DFT results

Task: estimate the r2SCAN+SOC result for a neutral Mo-on-Hf antisite in HfZrMoIr in F-43m, #216 (pure-element reservoirs, 32-atom supercell) (remark: doubtful: it includes the strain energy of another functional's geometry).
Answer: formation energy 0.7 eV